Simulation summary

Q: What does r2SCAN give for AlGaN2 (P-4m2) (3 + 3 superlattice)?
A: The Tr(κ$_L$)/3 at 300 K is 102.6 W/mK, the κ$_{lat}$ ⊥ c at 300 K is 125.8 W/mK, the c-axis lattice thermal conductivity at 300 K is 56.15 W/mK and the directionally averaged lattice thermal conductivity at 300 K without isotope scattering is 112.2 W/mK.

Q: What does PET-OMAD-S (machine-learned potential) give for tetragonal Sr$_2$SeTe (P4/mmm, no. 123)?
A: The Tr(κ$_L$)/3 at 300 K is 5.173 W/mK, the κ$_{lat}$ ⊥ c at 300 K is 5.508 W/mK, the c-axis lattice thermal conductivity at 300 K is 4.501 W/mK and the directionally averaged lattice thermal conductivity at 300 K without isotope scattering is 5.266 W/mK.